compound & case & theory & remark & result \\
\hline
Si(100)-(2×1), with one H on each dimer atom & band of the symmetric Si-O stretch of O bonded to C and Si (the higher in wavenumber of 2 such; one mode per cell) at the reacting site after the step Si-H* + SiPh(OMe)3 → Si-SiPh(OMe)2* + MeOH, 1.2 nm² cell & PBEsol & the product may have lower forms & mean length of the bonds involved in the stretch 1.654 angstrom \\
amorphous Si3N4 with 4.3 NH2 and 4.3 NH per nm² & band of the symmetric N-H stretch of weakly hydrogen-bonded NH2 bonded to Si (one mode per cell) at the reacting site before the step N-H* + SiMe3(NMe2) → N-SiMe3* + HNMe2, 1.2 nm² cell & rev-vdW-DF2 & one small patch, and a learned potential made the glass & mean length of the bonds involved in the stretch 1.026 angstrom \\
hydroxylated α-cristobalite SiO2(101) (single silanols, 4.9 OH/nm²) & band of the O-H stretch of hydrogen-bonded OH bonded to Si (the lower in wavenumber of 2 such; one mode per cell) at the reacting site after the step Ru(chd)(CO)3 → Ru(chd)(CO)2* + CO (chd = 1,3-cyclohexadiene), cell area 1.6 nm² & PBEsol & the product may have lower forms & mean length of the bonds involved in the stretch 0.984 angstrom \\
bare (-111) surface of monoclinic HfO2 & band of the symmetric Si-Cl stretch of Cl bonded to Si (mixed with the Si-Cl stretch of Cl bonded to Hf and Si; one mode per cell) at the reacting site after the step SiCl4 → SiCl3* + Cl*, cell area 1.3 nm² & rev-vdW-DF2 & the product may have lower forms & mean length of the bonds involved in the stretch 2.038 angstrom \\
amorphous InGaZnO4 slab bearing 6.9 OH per square nanometer of surface & band of the Al-O stretch of O bonded to Al, Ga and In (mixed with the In-O stretch of O bonded to Al, Ga and In; the lower in wavenumber of 2 such; one mode per cell) at the reacting site after the step O-H* + O-AlMe2* → (O)2AlMe* + CH4 (earlier: AlMe3 monomer binds at O-H and loses Me as CH4), cell area 1.2 nm² & r2SCAN+rVV10 & one small patch, and a learned potential made the glass; the product may have lower forms & mean length of the bonds involved in the stretch 1.828 angstrom \\
bare Ru(0001) & band of the Si-Cl stretch of Cl bonded to Si (mixed with the symmetric Ru-Si stretch of Si bonded to Cl and three Ru; one mode per cell) at the reacting site before the step SiH2Cl* → SiH2* + Cl* (earlier: SiH2Cl2 dissociates at its bond to Cl), 1.0 nm² cell & r2SCAN+rVV10 & two H had left the Si atom beforehand, which the equation doesn't show & mean length of the bonds involved in the stretch 2.041 angstrom; Cartesian interatomic force constant along the bond 15.8 eV/Å²; fraction of the band's vibrational character from the assigned motion 65 % \\
AlN(10-10), with one OH on each top Al and one H on each top N & band of the Al-O stretch of OH bonded to Al (2 modes per cell) at the reacting site after the step O-H* + HfCl4 → O-HfCl3* + HCl, 0.9 nm² cell & PBEsol & the product may have lower forms & mean length of the bonds involved in the stretch 1.737 angstrom \\
clean Mo(110) & band of the W-F stretch of F bonded to Mo and W (2 modes per cell) at the reacting site before the step WF5* → WF4* + F* (earlier: WF6 dissociates at its bond to F), cell area 1.1 nm² & rev-vdW-DF2 & - & mean length of the bonds involved in the stretch 1.993 angstrom \\